Simulation summary

At the SevenNet-l3i5 (machine-learned potential) level, zircon (ZrSiO₄) (+4.5% biaxial strain in the (110) plane) shows a strain energy per atom of 39.74 meV atom⁻¹ and an average in-plane stress (σ_xx + σ_yy)/2 (tensile > 0) of 12.34 GPa. At the DFT-LDA level, BiTeF in P3m1 (-0.8% uniaxial strain along [11-20]) (remark: doubtful: it relaxed to a cell whose proportions differ from the given one's by over 8%) shows a strain energy per atom of 0.298 meV atom⁻¹ and an axial stress under uniaxial loading (tensile positive) of -0.517 GPa.